DFT results

Formula & Space group & System & Functional & Remark & Result \\
\hline
c-Si & - & Ga_Si–Zn_Si pair, total magnetic moment 1 μB for q = 0 and 0 μB for q = -1 & DD-r²SCAN & depends on the cell's size; such values missed their lab check & emission bandwidth at 0 K for electron capture by a center of charge 0 0.11 eV; PL FWHM (0 K, hole capture, initial charge -1) 0.05 eV \\
baddeleyite-type HfO2 & - & Ti_Hf–V_O pair, O site type: 3 × Hf at mean 2.08 Å, spin polarization 1 μB at q = +1 and 2 μB at q = 0 & DD-r²SCAN & such values missed their lab check & emission bandwidth at 0 K for electron capture by a center of charge +1 0.50 eV \\
HfZrO4 & Pc & vacancy of O next to a vacancy of O, on the O site with 2 Hf + 1 Zr neighbours at a mean 2.11 Å and the O site with 2 Hf + 2 Zr neighbours at a mean 2.19 Å, net spin 1 μB at charge +3 and 0 μB at charge +2, in a metastable form at charge +3 & r2SCAN meta-GGA & one charge is never the lowest (negative U); the pair isn't bound at some charges; such values missed their lab check & emission bandwidth at 0 K for electron capture by a center of charge +3 0.46 eV \\
4H-SiC & P63mc & F on C's site next to a vacancy of C, on the hexagonal site of C and the quasi-cubic site of C, net spin 0 μB at charge +1 and 1 μB at charge 0, in a metastable form at charge 0 & HSE06 hybrid DFT & it has rearranged away from the named sites; such values missed their lab check & PL FWHM (0 K, hole capture, initial charge 0) 0.40 eV \\
diamond (C) & - & Zn_C center, total magnetic moment 3 μB for q = +1 and 2 μB for q = 0 & HISS & the spin is unsure; such values missed their lab check & emission bandwidth at 0 K for electron capture by a center of charge +1 0.28 eV; PL FWHM (0 K, hole capture, initial charge 0) 0.27 eV \\
alpha-Al2O3 & R-3c & interstitial Ta, net spin 2 μB at charge +1 and 1 μB at charge 0 & DD-r²SCAN & such values missed their lab check & PL FWHM (0 K, hole capture, initial charge 0) 0.61 eV \\
wurtzite GaN & P63mc & Mn on Ga's site next to a vacancy of N, net spin 4 μB at charge +3 and 3 μB at charge +2 & HSE06 hybrid DFT & such values missed their lab check & emission bandwidth at 0 K for electron capture by a center of charge +3 0.37 eV \\